* nickel monoaluminide (NiAl) in P3m1: DFT (LDA) D(E) averaged from about 0.4 eV below to about 0.4 eV above EF 0.657 states/eV per atom
* Ag3GaAl2 in Pmmn, (010) slab, 4.4 Å slab: DFT (r2SCAN) average nearest-neighbor distance 2.656 Å, separation of the film's two opposite outermost atomic planes 2.834 Å, shortest interatomic distance 2.644 Å
* TaMn2Co3 in Cmmm, (010) slab, 6.2 Å slab: PBEsol+DMFT calculated band gap 0.00 eV
* Lu2Ni2In in P4/mbm, (100) slab, 10.8 Å slab: r²SCAN+SOC (remark: doubtful: it includes the strain energy of another functional's geometry) specific surface energy 1.52 J m⁻²
* Sc3MoN4 in P2/c, (110) slab, 7.9 Å slab: HSE12 E_vac − E_CBM 2.14 eV
* Ir5RhAl6 in Cmmm, (010) slab, 19.0 Å slab: BLYP D(E) averaged from about 0.2 eV below to about 0.2 eV above EF 0.269 states/eV per atom
* ordered Zr0.75Ti0.25Te3 in Cm: HSEsol calculated band gap 0.00 eV
* ordered Sr3Al0.5In0.5O in Fm-3m: HSEsol (remark: doubtful: the cells may be in different spin or electronic states, so their differences needn't come from the stated change) D(E) averaged from about 0.4 eV below to about 0.4 eV above EF 0.553 states/eV per atom
* SrRhAs in P63/mmc: DFT-PBEsol D(E) averaged from about 0.2 eV below to about 0.2 eV above EF 0.855 states/eV per atom, G_VRH 26.23 GPa, Hill-averaged Young's modulus 71.02 GPa, elastic stiffness coefficient c11 155.6 GPa, elastic stiffness coefficient c12 118.3 GPa, elastic stiffness coefficient c13 41.73 GPa
* ordered FeS0.5Te0.375Se0.125 in I4mm: PBEsol+DMFT largest screened d-shell local moment in the paramagnetic phase 0.382 Bohr magnetons, max. instantaneous d moment 1.840 Bohr magnetons
* rutile magnesium difluoride in P42/mnm, Ca_Mg defect, 1 in every 8 substituted: hybrid DFT (HSE06) a-axis length 4.722 Å, c lattice constant 3.115 Å, average of the 6 shortest interatomic distances from the doping site 2.199 Å, volume change per atom 5.562 %
* Ca3Pd2As4 in C2/m: DFT-PBEsol calculated band gap 0.00 eV
* ordered InP0.625As0.375 in Cm, Ga_In defect (site 4 of 6), dopant: Ga, 12.5%: N12-SX calculated largest energy gap near the Fermi level 1.210 eV, calculated occupied-unoccupied gap 1.210 eV
* chalcopyrite lithium gallium ditelluride: HSE06@PBE calculated band gap 2.39 eV [lab value: band gap 2.31 eV (chalcopyrite)]
* Cd5HgS6 in P2, Cl substituting for S (next to 4 Cd), 1 in 12: SG4 calculated largest energy gap near the Fermi level 0.739 eV, calculated occupied-unoccupied gap 0.000 eV
* Ba2Cu3AuP8 in C2: DFT (r2SCAN) electron effective mass 0.29 mₑ
* ZrMo2 Laves phase, Hf_Zr defect, 1 in every 8 substituted: DFT (r2SCAN) D(E) averaged from about 0.4 eV below to about 0.4 eV above EF 0.568 states/eV per atom
* In3Al3P4As2 in P3m1, N_P defect (site 4 of 4), 1 in every 12 substituted: DFT-PBEsol substitutional energy 0.31 eV
* Sr2MnTeO6 in I4/m: DFT-PBEsol (remark: not the ground state) cell volume per atom 12.8 Å³ per atom
* LuOBr, Te substituting for Br in a sheet, 12.5% Te: DFT-PBEsol (remark: doubtful: the moment doesn't fit the electron count, so bands are partly filled on this k-mesh) net spin magnetization integrated over the cell 0.778 Bohr magnetons, highest spin moment of any atom 0.448 Bohr magnetons
* MgGd3O in R-3m, Ca_Mg defect, 1 in every 6 substituted: hybrid DFT (HSE06) (remark: doubtful: the result may have an error that comes from the set-up or the analysis) net spin magnetization integrated over the cell 1.462 Bohr magnetons
* ZrNbCN in P3m1: PET-OMat-S (machine-learned potential) E_f -1.05 eV per atom
* ordered pyrite sodium hyperoxide: MACE-MPA-0 (machine-learned potential) E_f -0.98 eV per atom [lab value: NaO2 (Fm-3m): formation enthalpy -259 kJ/mol, or -0.8948 eV/atom (298 K)]
* MgHg2Te3 in Imm2, (010) slab, 13.8 Å slab: DFT (r2SCAN) ionization potential (IP) 5.54 eV